Calculations on *CH₂CH → *CH₂ + *CH on the Si-terminated (110) facet of Mo₃Si with harmonic transition-state theory on rev-vdW-DF2 (remark: this method missed its lab check on barriers) yield a log10 k_f(200 °C) in s⁻¹ of 1.1, a log10 k_f(300 °C) in s⁻¹ of 3.2, a log10 k_f(400 °C) in s⁻¹ of 4.7 and a common logarithm of the rate constant of the back reaction in s⁻¹ per site, at 300 °C and unit coverages of 5.6.
With harmonic transition-state theory on r²SCAN+rVV10//rev-vdW-DF2, we obtain for Zn–Cl bond scission of ZnCl* to Zn* + Cl* over Ru(0001) (remark: the same calculation in rev-vdW-DF2 missed its lab check on barriers) a log10 k_f(200 °C) in s⁻¹ of 11.7, a log10 k_f(300 °C) in s⁻¹ of 11.7, a log10 k_f(400 °C) in s⁻¹ of 11.7 and a common logarithm of the rate constant of the back reaction in s⁻¹ per site, at 300 °C and unit coverages of 7.4.
Calculations on SiHBr₂(ads) → SiBr₂(ads) + H(ads) on Si-terminated tetragonal MoSi₂(112) with harmonic transition-state theory on optB88-vdW//rev-vdW-DF2 (remark: the same calculation in rev-vdW-DF2 missed its lab check on barriers) yield a log10 k_f(200 °C) in s⁻¹ of 6.1, a log10 k_f(300 °C) in s⁻¹ of 7.2, a log10 k_f(400 °C) in s⁻¹ of 7.9 and a common logarithm of the rate constant of the back reaction in s⁻¹ per site, at 300 °C and unit coverages of 5.2.
With harmonic transition-state theory on r²SCAN+rVV10//rev-vdW-DF2, we obtain for the reaction AlH₃F* + RuF₄* → RuHF₄* + AlH₂F* on the Al-terminated RuAl(100) surface (remark: the same calculation in rev-vdW-DF2 missed its lab check on barriers; the barrier may be too low, as DFT didn't follow the whole path) a lg(k_f/s⁻¹) at 200 °C, site-normalised, unit coverages of -6.9, a lg(k_f/s⁻¹) at 300 °C, site-normalised, unit coverages of -3.3, a lg(k_f/s⁻¹) at 400 °C, site-normalised, unit coverages of -0.7 and a common logarithm of the rate constant of the back reaction in s⁻¹ per site, at 300 °C and unit coverages of 4.4.
With harmonic transition-state theory on optB88-vdW//rev-vdW-DF2, we obtain for CHCHCHCHCHC* dissociation into CHCHCCHCHC* and H* on the Si-terminated C49-TiSi₂(021) surface (a < c < b) (remark: the same calculation in rev-vdW-DF2 missed its lab check on barriers; the barrier may be far too high, as the path may not begin at the reactant's lowest pose) a log10 k_f(200 °C) in s⁻¹ of 7.0, a log10 k_f(300 °C) in s⁻¹ of 8.1 and a log10 k_f(400 °C) in s⁻¹ of 8.9.
Calculations on the reaction N2* → 2 N* on Co/Si-terminated CoSi(100) precovered with 15.4 Si per nm² (1.17 nm² cell) with harmonic transition-state theory on optB88-vdW//rev-vdW-DF2 (remark: the same calculation in rev-vdW-DF2 missed its lab check on clean surfaces' barriers; the surface itself rearranges) yield a log10 k_f(200 °C) in s⁻¹ of 1.2, a log10 k_f(300 °C) in s⁻¹ of 2.5, a log10 k_f(400 °C) in s⁻¹ of 3.4, a common logarithm of the rate constant of the back reaction in s⁻¹ per site, at 300 °C and unit coverages of -17.2 and a log₁₀ of the surface reaction probability per collision from the gas phase at 300 °C of -9.3.
Calculations on CHCH₂OH* → CCH₂OH* + H* on Co(0001) with harmonic transition-state theory on RPBE//rev-vdW-DF2 yield a log10 k_f(200 °C) in s⁻¹ of 12.4, a log10 k_f(300 °C) in s⁻¹ of 12.6, a log10 k_f(400 °C) in s⁻¹ of 12.8 and a common logarithm of the rate constant of the back reaction in s⁻¹ per site, at 300 °C and unit coverages of 7.4.
With harmonic transition-state theory on RPBE//rev-vdW-DF2, we obtain for CH₃CC* → CH₂CC* + H* on Mo(321) a log10 k_f(200 °C) in s⁻¹ of 8.7, a log10 k_f(300 °C) in s⁻¹ of 9.4, a log10 k_f(400 °C) in s⁻¹ of 9.9 and a common logarithm of the rate constant of the back reaction in s⁻¹ per site, at 300 °C and unit coverages of 6.3.
With harmonic transition-state theory on RPBE//rev-vdW-DF2, we obtain for the reaction CH3NH2* → CH2NH2* + H* on Al/Sc-terminated Al3Sc(111) a log10 k_f(200 °C) in s⁻¹ of -2.5, a log10 k_f(300 °C) in s⁻¹ of 0.1, a log10 k_f(400 °C) in s⁻¹ of 2.0, a common logarithm of the rate constant of the back reaction in s⁻¹ per site, at 300 °C and unit coverages of 3.1 and a log₁₀ of the surface reaction probability per collision from the gas phase at 300 °C of -11.1.
With harmonic transition-state theory on r²SCAN+rVV10//rev-vdW-DF2, we obtain for the reaction Ta(CH3O)3N* + H* → Ta(CH3O)2N* + CH3OH* on N-terminated ε-TaN(10-11) (remark: the same calculation in rev-vdW-DF2 missed its lab check on barriers; the saddle is only one stage's, and another may be higher; DFT didn't follow the whole path) a lg(k_f/s⁻¹) at 200 °C, site-normalised, unit coverages of -10.6, a lg(k_f/s⁻¹) at 300 °C, site-normalised, unit coverages of -6.4, a lg(k_f/s⁻¹) at 400 °C, site-normalised, unit coverages of -3.5 and a common logarithm of the rate constant of the back reaction in s⁻¹ per site, at 300 °C and unit coverages of 4.0.
With harmonic transition-state theory on rev-vdW-DF2, we obtain for the reaction CNH* → NH* + C* on Al/Ni-terminated NiAl(110) (remark: this method missed its lab check on barriers) a log10 k_f(200 °C) in s⁻¹ of 2.5, a log10 k_f(300 °C) in s⁻¹ of 4.3, a log10 k_f(400 °C) in s⁻¹ of 5.6 and a common logarithm of the rate constant of the back reaction in s⁻¹ per site, at 300 °C and unit coverages of 1.4.
Calculations on the transfer of one chlorine atom from adsorbed Mo(NH)Cl to the Mo/N-terminated β-Mo₂N(001) surface to leave adsorbed Mo(NH) with harmonic transition-state theory on r²SCAN+rVV10//rev-vdW-DF2 (remark: the same calculation in rev-vdW-DF2 missed its lab check on barriers) yield a log10 k_f(200 °C) in s⁻¹ of 2.5, a log10 k_f(300 °C) in s⁻¹ of 4.2 and a log10 k_f(400 °C) in s⁻¹ of 5.4.
With harmonic transition-state theory on RPBE//rev-vdW-DF2, we obtain for the formation of SiCl₂OC(CH₃)(CHC(CH₃)(O))* and Cl* from SiCl₃OC(CH₃)(CHC(CH₃)(O))* on the PtSi(011) surface terminated by Si atoms (axes chosen so that b < a < c) (remark: a lower, chelated state may have been missed) a log10 k_f(200 °C) in s⁻¹ of 0.1, a log10 k_f(300 °C) in s⁻¹ of 2.2 and a log10 k_f(400 °C) in s⁻¹ of 3.7.
Calculations on the reaction Ni(CH2CHCH2)(Cp)* + H* → Ni(Cp)* + CH3CHCH2* on Ni(111) with harmonic transition-state theory on optB88-vdW//rev-vdW-DF2 (remark: the same calculation in rev-vdW-DF2 missed its lab check on barriers; the path may rise further; a much lower path may exist; only an estimate, as no saddle converged) yield a lg(k_f/s⁻¹) at 200 °C, site-normalised, unit coverages of -0.5, a lg(k_f/s⁻¹) at 300 °C, site-normalised, unit coverages of 1.7, a lg(k_f/s⁻¹) at 400 °C, site-normalised, unit coverages of 3.3 and a common logarithm of the rate constant of the back reaction in s⁻¹ per site, at 300 °C and unit coverages of -9.4.
Calculations on the reaction TiCpNCl* → TiNCl* + (Cp)* on N/Ti-terminated TiN(100) with harmonic transition-state theory on r²SCAN+rVV10//rev-vdW-DF2 (remark: the same calculation in rev-vdW-DF2 missed its lab check on barriers; DFT didn't follow the whole path) yield a log10 k_f(200 °C) in s⁻¹ of 0.1, a log10 k_f(300 °C) in s⁻¹ of 2.4, a log10 k_f(400 °C) in s⁻¹ of 4.0 and a common logarithm of the rate constant of the back reaction in s⁻¹ per site, at 300 °C and unit coverages of 11.7.
With harmonic transition-state theory on r²SCAN+rVV10//rev-vdW-DF2, we obtain for the reaction Ir(EtCp)(cod)* → Ir(EtCp)* + cod* on Ir(211) (cod: 1,5-cyclooctadiene) (remark: the same calculation in rev-vdW-DF2 missed its lab check on barriers; the barrier may be far too high, as the path may not begin at the reactant's lowest pose; the saddle is mainly another motion than the bond's breaking) a log10 k_f(200 °C) in s⁻¹ of -29.1, a log10 k_f(300 °C) in s⁻¹ of -21.3, a log10 k_f(400 °C) in s⁻¹ of -15.8, a common logarithm of the rate constant of the back reaction in s⁻¹ per site, at 300 °C and unit coverages of -36.9 and a log₁₀ of the surface reaction probability per collision from the gas phase at 300 °C of 0.0.
With harmonic transition-state theory on RPBE//rev-vdW-DF2, we obtain for CH₂C* → CH₂* + C* on Rh(211) a log10 k_f(200 °C) in s⁻¹ of 0.0, a log10 k_f(300 °C) in s⁻¹ of 2.3, a log10 k_f(400 °C) in s⁻¹ of 3.9 and a common logarithm of the rate constant of the back reaction in s⁻¹ per site, at 300 °C and unit coverages of 1.0.
With harmonic transition-state theory on optB88-vdW//rev-vdW-DF2, we obtain for the elementary step *SiH₃Cl → *SiH₃ + *Cl on the Ni/Si-terminated (010) facet of NiSi in the cell setting with b < a < c (remark: the same calculation in rev-vdW-DF2 missed its lab check on barriers) a log10 k_f(200 °C) in s⁻¹ of 9.7, a log10 k_f(300 °C) in s⁻¹ of 10.2, a log10 k_f(400 °C) in s⁻¹ of 10.5 and a log₁₀ of the surface reaction probability per collision from the gas phase at 300 °C of -0.1.
Calculations on *CHCHCCHCH → *CHCHC + *C₂H₂ on the Si-terminated (111) facet of NiSi₂ with harmonic transition-state theory on optB88-vdW//rev-vdW-DF2 (remark: the same calculation in rev-vdW-DF2 missed its lab check on barriers) yield a log10 k_f(200 °C) in s⁻¹ of -4.9, a log10 k_f(300 °C) in s⁻¹ of -1.7, a log10 k_f(400 °C) in s⁻¹ of 0.5 and a common logarithm of the rate constant of the back reaction in s⁻¹ per site, at 300 °C and unit coverages of 6.0.
Calculations on Al(C₂H₅)₂* → Al(C₂H₅)* + C₂H₅* on Al/Rh-terminated RhAl(110) with harmonic transition-state theory on optB88-vdW//rev-vdW-DF2 (remark: the same calculation in rev-vdW-DF2 missed its lab check on barriers) yield a log10 k_f(200 °C) in s⁻¹ of 11.6, a log10 k_f(300 °C) in s⁻¹ of 11.8, a log10 k_f(400 °C) in s⁻¹ of 12.0 and a common logarithm of the rate constant of the back reaction in s⁻¹ per site, at 300 °C and unit coverages of 9.0.
With harmonic transition-state theory on optB88-vdW//rev-vdW-DF2, we obtain for Br loss from SiHBr₂* to give SiHBr* and Br* on the Si-terminated (210) facet of TiSi (axis convention b < c < a) (remark: the same calculation in rev-vdW-DF2 missed its lab check on barriers) a log10 k_f(200 °C) in s⁻¹ of 11.9, a log10 k_f(300 °C) in s⁻¹ of 12.1, a log10 k_f(400 °C) in s⁻¹ of 12.2 and a common logarithm of the rate constant of the back reaction in s⁻¹ per site, at 300 °C and unit coverages of 11.2.
Calculations on the reaction CH3CN* → CH2CN* + H* on Cu(111) with harmonic transition-state theory on RPBE//rev-vdW-DF2 yield a log10 k_f(200 °C) in s⁻¹ of -2.1, a log10 k_f(300 °C) in s⁻¹ of 0.4, a log10 k_f(400 °C) in s⁻¹ of 2.2, a common logarithm of the rate constant of the back reaction in s⁻¹ per site, at 300 °C and unit coverages of 8.2 and a log₁₀ of the surface reaction probability per collision from the gas phase at 300 °C of -15.7.
With harmonic transition-state theory on rev-vdW-DF2, we obtain for the elementary step *Al(N(CH₃)₂)3F → *Al(N(CH₃)₂)3 + *F over the Al-terminated Al₃Ti (110) facet (remark: this method missed its lab check on barriers) a log10 k_f(200 °C) in s⁻¹ of 8.1, a log10 k_f(300 °C) in s⁻¹ of 9.1, a log10 k_f(400 °C) in s⁻¹ of 9.8 and a common logarithm of the rate constant of the back reaction in s⁻¹ per site, at 300 °C and unit coverages of 7.9.
Calculations on the reaction TaHCp2* → TaCp2* + H* on Si-terminated TaSi2(10-12) with harmonic transition-state theory on RPBE//rev-vdW-DF2 (remark: the barrier may be too low, as DFT didn't follow the whole path; the barrier may be far too high, as the path may not begin at the reactant's lowest pose) yield a log10 k_f(200 °C) in s⁻¹ of -0.8, a log10 k_f(300 °C) in s⁻¹ of 1.6, a log10 k_f(400 °C) in s⁻¹ of 3.2 and a common logarithm of the rate constant of the back reaction in s⁻¹ per site, at 300 °C and unit coverages of 3.5.
With harmonic transition-state theory on RPBE//rev-vdW-DF2, we obtain for the decomposition of adsorbed Al(Me-amd)(C₂H₅) to adsorbed Al(Me-amd) and C₂H₅ fragments on the Al/Ir termination of IrAl(110) (Me-amd: N,N'-dimethylacetamidinate) (remark: an earlier saddle may be higher) a log10 k_f(200 °C) in s⁻¹ of 13.0, a log10 k_f(300 °C) in s⁻¹ of 13.1, a log10 k_f(400 °C) in s⁻¹ of 13.1 and a common logarithm of the rate constant of the back reaction in s⁻¹ per site, at 300 °C and unit coverages of 2.2.
Calculations on the reaction COH* → OH* + C* on Si-terminated MnP-type RhSi(011) (axes b < a < c) with harmonic transition-state theory on rev-vdW-DF2 (remark: this method missed its lab check on barriers) yield a log10 k_f(200 °C) in s⁻¹ of 3.3, a log10 k_f(300 °C) in s⁻¹ of 4.9, a log10 k_f(400 °C) in s⁻¹ of 6.1 and a common logarithm of the rate constant of the back reaction in s⁻¹ per site, at 300 °C and unit coverages of -3.6.